First-principles data

[EAM (force field)] Pd2W3 [I4/mmm, #139], (110)-plane biaxial strain: +2%: energy relative to the unstrained cell = 2.209 meV/atom, mean in-plane stress, positive in tension = 0.453 GPa
[PET-OMat-S (machine-learned potential)] Nb2Ni5Al [Pmmm] (remark: doubtful: it relaxed to a cell whose proportions differ from the given one's by over 8%): volume = 13.1 Å³ per atom
[WC] CsCl-type CoSi, under uniaxial strain of -0.8% in the [001] direction: density of states within about 0.2 eV of the Fermi level = 0.881 states/eV per atom, mean Fermi velocity = 2.491 10⁵ m/s, spin polarisation near the Fermi level = -55.26 %, largest spin moment on one atom = 0.490 μB
[SevenNet-l3i5 (machine-learned potential)] F6GaSc [R-3, #148] (remark: without LO-TO splitting): highest zone-center phonon frequency = 624 cm⁻¹